Simulation summary

Calculations on an O atom (bonded to 1 In, 1 Ga and 2 Zn; 2.54 Å from the defect) at interstitial H (charge -1; as a hydroxyl; nearest metals Zn at 2.4 Å, In at 2.6 Å, In at 2.7 Å, Ga at 2.9 Å and Zn at 2.9 Å) in amorphous mixed oxide of indium, gallium and zinc in the atomic proportions 1:1:2 with r²SCAN (remark: such values missed their lab check; a learned potential made the glass; it may ionize in a larger cell; metals trap two of the electrons, and in HSE06 such forms are almost never as stable as charge +1; includes a lasting rearrangement of the glass) yield an electric quadrupole coupling constant C_Q of the O-17 nucleus of 2.57 MHz and an electric-field-gradient (EFG) asymmetry η of 0.78.